Calculated properties

crystal & symmetry & system & theory & remark & result \\
\hline
AlIn2N3 & Cmc21 & O(i) center & r2SCAN meta-GGA & - & O–host binding energy for a single guest atom -0.71 eV; effective volume of one added oxygen atom 10.9 Å^3; O-induced change in net cell magnetic moment (one atom added) 0.00 μ_B \\
Bi2PdZr6 & P-62m & O(i) center & r2SCAN meta-GGA & - & O–host binding energy for a single guest atom 4.80 eV; effective volume of one added oxygen atom 8.2 Å^3; O-induced change in net cell magnetic moment (one atom added) 0.00 μ_B \\
NiHf2As & P21/m & O(i) center & r2SCAN meta-GGA & - & O–host binding energy for a single guest atom 3.63 eV; effective volume of one added oxygen atom 6.3 Å^3; O-induced change in net cell magnetic moment (one atom added) 0.00 μ_B \\
TaGe & P213 & O(i) center & r2SCAN meta-GGA & - & O–host binding energy for a single guest atom 1.61 eV; effective volume of one added oxygen atom 8.7 Å^3; O-induced change in net cell magnetic moment (one atom added) 0.00 μ_B \\
Hf4SiN3 & P63/mmc & O(i) center & r2SCAN meta-GGA & with the framework broken & O–host binding energy for a single guest atom 3.56 eV \\
NiScP & Pnma & O(i) center & r2SCAN meta-GGA & - & O–host binding energy for a single guest atom 1.51 eV; effective volume of one added oxygen atom 9.6 Å^3; O-induced change in net cell magnetic moment (one atom added) 0.00 μ_B \\
Hg2MgSe3 & Imm2 & O(i) center & r2SCAN+rVV10 & - & O–host binding energy for a single guest atom 0.92 eV; effective volume of one added oxygen atom 5.2 Å^3; O-induced change in net cell magnetic moment (one atom added) 0.00 μ_B \\
scheelite-type YVO4 & I41/a & interstitial O & r2SCAN meta-GGA & - & O–host binding energy for a single guest atom -1.80 eV; effective volume of one added oxygen atom 6.4 Å^3; O-induced change in net cell magnetic moment (one atom added) 0.00 μ_B \\